## 4H-silicon carbide, Al(Si) center, 4H, hexagonal Si site, charge state -1
DFT (PBEsol) results
minimum principal value of the onsite force-constant tensor Φii of the aluminum atom: 18.9 eV/Å²
Al self-force constant in the principal direction of intermediate stiffness: 19.6 eV/Å²
largest eigenvalue of the on-site force-constant matrix of Al: 19.6 eV/Å²